Simulation summary

optB88-vdW//rev-vdW-DF2 run on conversion of adsorbed Rh(acac)(CO)2 into Rh(CH3C(O)CHC(CH2)O)(CO)2* and H* on Rh(211) pre-covered with 5.6 CH3 species nm⁻², 1.78 nm² cell, acac: acetylacetonate (remark: the same calculation in rev-vdW-DF2 missed its lab check on clean surfaces' barriers; it binds differently on the clean surface) finished: coverage-induced shift of the transition-state energy from its clean-surface value, both relative to the gas phase = 1.69 eV
rev-vdW-DF2 run on clean Mo(110), band of the N-H stretch of NH bonded to C and two Mo (one mode per cell) at the reacting site after the step aniline → NHPh* + H* (aniline dissociates at a bond to H), 1.1 nm² per periodic cell (remark: such values missed their lab check in r2SCAN+rVV10; the product may have lower forms) finished: harmonic frequency ω = 3291 cm^-1
PBE0-D3(BJ)//ωB97X-D3(BJ) run on ligand exchange Hf(N(CH3)2)4 + SiH2Cl2 → Hf(N(CH3)2)3Cl + SiH2ClN(CH3)2 in the gas phase (remark: not checked against measurements; a far lower saddle may exist) finished: TS enthalpy at 298 K relative to separated reactants (singlet pathway, step 2 of 2) = -48.4 kJ mol⁻¹
PBEsol on HSE06 geometries run on monoclinic HfO2 in P21/c, Sn on Hf's site next to W on Hf's site, charge 0, spin 1, about C1 symmetry, nucleus: Hf with 7 O at 2.05 to 2.24 Å, 3.56 Å from the atom with the most spin, mean of 2 alike (remark: hardly checked against measurements for such a metal; the isotropic part lacks core polarization) finished: isotropic hyperfine coupling constant of ¹⁷⁷Hf = 5.42 MHz, ¹⁷⁷Hf anisotropic hyperfine parameter b (A∥ = a + 2b) = 0.23 MHz
ωB97M-V/C-PCM//B3LYP-D4 run on the aqueous cleavage of the Al-N bond of Al(OH)2(H2O)-NHAl(OH)2(H2O) (a cluster model of AlN) by HF2⁻, 3 further explicit waters, etchant at 1 mol/L, a path on which the metal first binds the new group (remark: this method missed its lab check; the change with temperature is unreliable; the metal has fewer neighbors than in many solids, so may react far more easily than its film; the metal may hold too few waters; ωB97M-V's barriers on metals are below measured ones; forms with a further bridge, which can be much lower, were left out) finished: log10(k_Eyring/s⁻¹) per bond at 80 °C with 1 mol/L etchant = 8.0
HSE06 + one-dimensional multiphonon theory run on ZrHfO4 in Pc, W at the Hf position complexed with interstitial H, total spin moment of 1 μB in the 0 charge state and 2 μB in the -1 charge state, with a metastable structure in the -1 charge state (remark: the carrier changes its orbital on the way; from an extrapolated curve; such values missed their lab check badly, and real capture can be far faster) finished: direct non-radiative multiphonon capture cross-section for electrons at room temperature, defect initially in charge state 0 = 6.3e-15 cm², direct non-radiative multiphonon capture cross-section for electrons at 150 K, defect initially in charge state 0 = 6.5e-15 cm², direct non-radiative multiphonon capture cross-section for electrons at 450 K, defect initially in charge state 0 = 6.1e-15 cm², nonradiative electron capture coefficient at room temperature, direct multiphonon emission, for a center initially in charge state 0 = 5.5e-08 cm³/s, Eσ for electron capture near 300 K, initial charge state q = 0 = 0.00 eV
r2SCAN molecular dynamics run on clean amorphous Al2O3 surface, one impact of a neutral 25 eV Ar atom, θin = 0°, aimed 0.1 Å from the topmost atom, here O, along a line 0.10 Å from O in the top level and 1.49 Å from Al 0.5 Å below the top level, surface at 0 K, depth below the host's top atom, negative if above (remark: the total energy wasn't well conserved; one trajectory, not a mean; a learned potential made the glass) finished: ΔE_pot at 1.2 fs = -0.01 eV, ΔE_pot at 7.1 fs = 0.18 eV, ΔE_pot at 13.1 fs = 2.01 eV, ΔE_pot at 19.8 fs = 8.52 eV, ΔE_pot at 21.4 fs = 9.14 eV, ΔE_pot at 31.9 fs = 8.50 eV
rev-vdW-DF2//r2SCAN+rVV10 run on hydroxylated low-cristobalite SiO2(101) with 4.9 non-geminal silanols per nm², etch step (*NH)3SiF + CH3F(g) → (*NH)2SiF2 + *NH(CH3) (CH3F breaking the Si-N back bond; NH in place of three of the site's O neighbours), 1.63 nm² slab cell (remark: r2SCAN+rVV10 missed its lab check on barriers) finished: reverse reaction barrier with an intermediate as the initial state = 2.60 eV